Computed values

Crystal & Symmetry & Method & Result \\
\hline
orthorhombic Nb3V3Ir2 & Pmm2 & r2SCAN & distance between the nearest niobium and vanadium atoms 2.45 Å; first-neighbor distance r(V–V) 2.46 Å; first-neighbor distance r(Nb–Nb) 2.49 Å; distance between the nearest vanadium and iridium atoms 2.73 Å; distance between the nearest niobium and iridium atoms 2.75 Å \\
rhombohedral Ba2HgO3 & R-3m & r2SCAN & distance between the nearest mercury and oxygen atoms 1.96 Å; distance between the nearest barium and oxygen atoms 2.67 Å \\
monoclinic K2SnI2Br2 & C2/m & r²SCAN+rVV10 & distance between the nearest tin and bromine atoms 2.91 Å; distance between the nearest potassium and bromine atoms 3.17 Å; distance between the nearest tin and iodine atoms 3.21 Å \\
tetragonal Zr4Ru5In & P4/mmm & r2SCAN & distance between the nearest zirconium and ruthenium atoms 2.75 Å; distance between the nearest ruthenium and indium atoms 2.83 Å \\
cubic CaPdZn4 & F-43m & r2SCAN & first-neighbor distance r(Zn–Zn) 2.53 Å; distance between the nearest palladium and zinc atoms 3.00 Å; distance between the nearest calcium and zinc atoms 3.01 Å \\
Ca2NiIn3 & Pmm2 & r2SCAN & distance between the nearest nickel and indium atoms 2.61 Å; first-neighbor distance r(In–In) 2.86 Å; distance between the nearest calcium and nickel atoms 3.11 Å; distance between the nearest calcium and indium atoms 3.12 Å \\
trigonal GdAg2InO4 & P-3m1 & r2SCAN & distance between the nearest silver and oxygen atoms 2.06 Å; distance between the nearest indium and oxygen atoms 2.22 Å; distance between the nearest gadolinium and oxygen atoms 2.28 Å \\
hexagonal Y10Ga3As3 & P-62m & r2SCAN & distance between the nearest yttrium and arsenic atoms 2.91 Å; distance between the nearest yttrium and gallium atoms 2.93 Å \\
trigonal CaLaN & P3m1 & r²SCAN+rVV10 & distance between the nearest calcium and nitrogen atoms 2.29 Å; distance between the nearest lanthanum and nitrogen atoms 2.39 Å \\
tetragonal DyFe2PaO8 & I-4m2 & r²SCAN+U & distance between the nearest iron and oxygen atoms 1.71 Å; distance between the nearest protactinium and oxygen atoms 2.17 Å; distance between the nearest dysprosium and oxygen atoms 2.32 Å \\
trigonal KPdIrO6 & P312 & r2SCAN & distance between the nearest iridium and oxygen atoms 1.90 Å; distance between the nearest palladium and oxygen atoms 1.98 Å; distance between the nearest potassium and oxygen atoms 2.73 Å \\
orthorhombic Ba6InGa2 & Immm & r2SCAN & first-neighbor distance r(Ga–Ga) 2.46 Å; distance between the nearest barium and gallium atoms 3.45 Å; distance between the nearest barium and indium atoms 3.71 Å \\
TlSr2Cu2AmO7 & Pmm2 & r²SCAN+U & distance between the nearest copper and oxygen atoms 1.93 Å; distance between the nearest thallium and oxygen atoms 2.09 Å; distance between the nearest americium and oxygen atoms 2.44 Å; distance between the nearest strontium and oxygen atoms 2.51 Å \\
triclinic C7H14Cl2N4O2Zn & P-1 & r²SCAN+rVV10 & distance between the nearest nitrogen and hydrogen atoms 1.01 Å; distance between the nearest carbon and hydrogen atoms 1.08 Å; distance between the nearest carbon and nitrogen atoms 1.30 Å; distance between the nearest carbon and oxygen atoms 1.35 Å; distance between the nearest zinc and nitrogen atoms 1.98 Å; distance between the nearest zinc and chlorine atoms 2.21 Å \\
Rb4MnF6 & R-3c & r²SCAN+U & distance between the nearest manganese and fluorine atoms 2.14 Å; distance between the nearest rubidium and fluorine atoms 2.72 Å \\
Ti4In5Al & P4/m & r2SCAN & distance between the nearest indium and aluminum atoms 2.85 Å; distance between the nearest titanium and indium atoms 2.91 Å \\
tetragonal cesium tetrabromocuprate & P4/mmm & r²SCAN+rVV10 & distance between the nearest copper and bromine atoms 2.43 Å; distance between the nearest cesium and bromine atoms 3.65 Å \\
tetragonal SrPdPtGe2 & I-4m2 & r2SCAN & distance between the nearest palladium and germanium atoms 2.52 Å; distance between the nearest platinum and germanium atoms 2.52 Å; distance between the nearest strontium and palladium atoms 3.39 Å \\
monoclinic LaPt2Al3 & C2/m & r2SCAN & distance between the nearest platinum and aluminum atoms 2.45 Å; distance between the nearest lanthanum and platinum atoms 3.13 Å; distance between the nearest lanthanum and aluminum atoms 3.21 Å \\
cubic NbCo4In & F-43m & r2SCAN & first-neighbor distance r(Co–Co) 2.40 Å; distance between the nearest niobium and cobalt atoms 2.83 Å; distance between the nearest cobalt and indium atoms 2.84 Å \\
orthorhombic Ta3CoB7 & Cmcm & r2SCAN & first-neighbor distance r(B–B) 1.69 Å; distance between the nearest cobalt and boron atoms 2.14 Å; distance between the nearest tantalum and boron atoms 2.37 Å \\
orthorhombic RbKCuF4 & Cmcm & r2SCAN & distance between the nearest copper and fluorine atoms 1.91 Å; distance between the nearest rubidium and fluorine atoms 2.72 Å; distance between the nearest potassium and fluorine atoms 2.74 Å \\
monoclinic Rb2PmYSe4 & P2/m & r²SCAN+rVV10 & distance between the nearest yttrium and selenium atoms 2.89 Å; distance between the nearest promethium and selenium atoms 2.94 Å; distance between the nearest rubidium and selenium atoms 3.39 Å \\
BaAgAuSiTe4 & C2 & r²SCAN+rVV10 & distance between the nearest silicon and tellurium atoms 2.51 Å; distance between the nearest gold and tellurium atoms 2.63 Å; distance between the nearest silver and tellurium atoms 2.73 Å; distance between the nearest barium and tellurium atoms 3.57 Å \\